Computed values

gaseous LaMe2(OH), name: hydroxodimethyllanthanum | binary-encounter-Bethe (BEB) theory on Hartree-Fock orbitals with an ωB97M-V threshold (remark: not checked against measurements; Hartree-Fock's electronic state may differ from DFT's) | maximum total EI cross section 14.4 Å² | electron impact energy at maximum σ$_{ion}$ 70 eV
reaction Al(C2H5)(hfac)* → Al(C2H5)* + hfac* on Al-terminated θ-CuAl2(001), hfac: hexafluoroacetylacetonate | rev-vdW-DF2 (remark: this method puts whole depositions too far uphill; the surface itself rearranges) | ΔE of reaction with adsorbates at infinite separation 0.39 eV
monoclinic hafnia (P2$_{1}$/c), N$_{O}$-S$_{O}$ complex, O site (3 × Hf, 2.04–2.14 Å) + O site (4 × Hf, 2.14–2.25 Å), q = -1 | r2SCAN meta-GGA (remark: such values missed their lab check) | mean O 1s BE shift vs. defect-free bulk in the initial-state approximation (2 atoms 3.9 Å from the defect centre, higher-valued of 2 groups at this distance) -0.21 eV | O 1s XPS binding energy shift from the pristine host (initial-state approximation, one atom 5.3 Å away from the defect center) -0.29 eV
β-silicon nitride (P6$_{3}$/m), Vac$_{N}$-H$_{i}$ complex, charge -3, spin 1/2, on the N site with 3 Si at a mean 1.74 Å, about Cs symmetry, nucleus: Si with 4 N at 1.71 to 1.75 Å, 5.01 Å from the atom with the most spin, mean of 2 alike | HSE06 hybrid DFT (remark: the isotropic part lacks core polarization) | smallest-magnitude principal value of the ²⁹Si hyperfine tensor -58.3 MHz | intermediate-magnitude principal value of the ²⁹Si hyperfine tensor -58.5 MHz | silicon-29 hyperfine interaction along the principal axis of strongest coupling -66.1 MHz
amorphous Al2O3 with 7.2 OH per nm², reaction Mo(CO)6 → Mo(CO)5* + CO at a full inhibitor layer of ethanethiol (bound by EtSH + OH* → C2H5S* + H2O; 4.5 per nm²), 1.11 nm² cell, gas at 10 Pa | transition-state theory on rev-vdW-DF2//r2SCAN+rVV10 (remark: not checked against measurements; from a constrained structure, not a true saddle; one patch of a glass that a learned potential made; the slab has a lower form; with estimated vibrations) | base-10 logarithm of the per-site net rate in s⁻¹ at 150 °C, assuming no competing reactions -30.3 | base-10 logarithm of the per-site net rate in s⁻¹ at 250 °C, assuming no competing reactions -24.4 | base-10 logarithm of the per-site net rate in s⁻¹ at 350 °C, assuming no competing reactions -20.4
gaseous Sb(SiMe3)2, name: bis(trimethylsilyl)antimony | CCSD(T)//ωB97X-D3(BJ) (remark: not checked against measurements; a ground state's spin is unsure) | adiabatic ionisation energy 7.21 eV
silicon–hydrogen bond hydrolysis in SiH$_{3}$-H by liquid water, extra explicit H2O: 3, medium: pure water, mechanism: direct with no adduct | r2SCAN-D4/SMD//B3LYP-D4 (remark: this method missed its lab check; the change with temperature is unreliable) | log10 of the reaction rate per bond in 1/s from the Eyring equation for pure water at 80 °C -4.7 | log10 of the reaction rate per bond in 1/s from the Eyring equation for pure water at 160 °C -2.8
ordered PbZr$_{0.5}$Ti$_{0.5}$O$_{3}$ (R3m), N$_{i}$, atoms exchanged with reservoirs of the pure elements | HSE06 hybrid DFT (remark: a lower state may be missing; not checked against measurements) | defect formation energy with E$_{F}$ halfway between the VBM and CBM 3.70 eV | most stable charge state with the Fermi level at midgap -1 e | ΔE$_{f}$(q = +3) with the Fermi energy at the VBM -0.81 eV | ΔE$_{f}$(q = 0) with the Fermi energy at the VBM 3.93 eV | ΔE$_{f}$(q = -1) with the Fermi energy at the VBM 5.67 eV
TiN(111) covered by a complete O layer continuing the N sublattice, with H on one third of the O atoms, reaction O-H* + HfCp2Cl2 → O-Hf(C5H5)2Cl* + HCl (HfCp2Cl2 = dichlorobis(cyclopentadienyl)hafnium), 0.93 nm² slab cell, gas phase at 10 Pa | transition-state theory on optB88-vdW//r2SCAN+rVV10 (remark: r2SCAN+rVV10 missed its lab check on sticking probabilities; a lower path may exist) | activation energy of the reaction from the adsorbed state, from the local Arrhenius slope at 250 °C 1.37 eV | base-10 logarithm of the unimolecular rate constant from the adsorbed state in s⁻¹ at 250 °C -1.8 | log10(k$_{rev}$/s⁻¹) at 250 °C 8.0 | log10 of the reaction probability at 250 °C -9.5
gas-phase dissociative electron attachment e⁻ + HfCp2H → HfCp2 + H⁻ | r2SCAN-D4//ωB97X-D3(BJ) (remark: not checked against measurements; a ground state's spin is unsure) | thermodynamic threshold (T = 0 K) 2.59 eV
α-cristobalite SiO$_{2}$(101) surface with 4.9 single silanol groups per nm², surface O atom (bonded to Si, and to Zr of the adsorbate; 0.3 Å below the adsorbate-free surface's top heavy atom) beside the adsorbed product of the step O-Zr(NEtMe)3* + H2O → O-Zr(NEtMe)2(OH)* + HNEtMe (earlier: Zr(NEtMe)4 binds at O-H and loses NEtMe as HNEtMe), adsorption density 0.61 nm⁻² | r2SCAN+rVV10 (remark: the product may have lower forms) | bond length d(O-Si) 1.59 Å | substrate–adsorbate bond distance d(O–Zr) 2.00 Å
the reaction Al(CH3)3* + MoO2Br2* → Al(CH3)3Br* + MoO2Br* on Mo(111) | harmonic transition-state theory on r2SCAN+rVV10//rev-vdW-DF2 (remark: the same calculation in rev-vdW-DF2 missed its lab check on barriers; close to its periodic image, so may depend on the cell's size; a much lower path may exist; only an estimate, as no saddle converged; further bonds break past the saddle) | base-10 logarithm of the per-site forward rate constant in s⁻¹ at 200 °C and unit coverages -15.2 | base-10 logarithm of the per-site forward rate constant in s⁻¹ at 300 °C and unit coverages -10.3 | base-10 logarithm of the per-site forward rate constant in s⁻¹ at 400 °C and unit coverages -6.9 | lg(k$_{rev}$/s⁻¹) at 300 °C, site-normalised, unit coverages 3.2